Calculated properties

La₂Sb (P4/nmm, #129), Vac_{Sb}⁰ defect, 24-atom supercell, La-rich conditions / DFT-PBEsol / formation energy E_f: 1.51 eV
Ta₃WS₆Te₂ (P1, #1), Vac_{S}⁰ defect (site 5 of 6), 24-atom supercell, referenced to the pure elements / PET-OMat-S (machine-learned potential) (remark: doubtful: it includes the strain energy of another functional's geometry) / formation energy E_f: 3.32 eV
Ba₅Pd₂Bi (Fmmm, #69), Pdᵢ⁰ defect, 32-atom supercell, referenced to the pure elements / PET-OMAD-S (machine-learned potential) / formation energy E_f: 0.03 eV
Ba4RhO6 (I4/mmm), neutral O vacancy (next to 1 Rh), 33-atom cell, from the pure elements / DFT-r2SCAN / formation energy E_f: 2.80 eV
Ag15InSn4 (P4/mmm), neutral O interstitial, 40-atom cell, from the pure elements / BEEF-vdW (remark: doubtful: it includes the strain energy of another functional's geometry) / formation energy E_f: -0.01 eV
Rb2GeAs2 (Ibam), neutral Rb interstitial, 30-atom cell, from the pure elements / DFT-r2SCAN / formation energy E_f: 1.00 eV
Sr₂PdZn (R3m, #160), Zn_{Pd}⁰ defect, 28-atom supercell, referenced to the pure elements / PET-MAD-S 1.6 (machine-learned potential) / formation energy E_f: 1.22 eV
ZrPdGe (P21/m), neutral Zr vacancy (next to 5 Ge, 6 Pd and 4 Zr), 36-atom cell, from the pure elements / MACE-MPA-0 (machine-learned potential) / formation energy E_f: 2.86 eV